Calculated properties

A (11-20) film of In2AuCoSb2 (about 9 Å thick (on the ordered crystal's own axes), with Sn for the outermost In) was studied in GGA-PBEsol, where its density of states within about 0.2 eV of the Fermi energy equals 0.612 states/eV per atom.

Cd₄HgSSe₄ (Imm2, orthorhombic) was studied in GGA-PBEsol (remark: doubtful: the gap is so narrow that the bands may be inverted), where its electron effective mass equals 0.03 mₑ.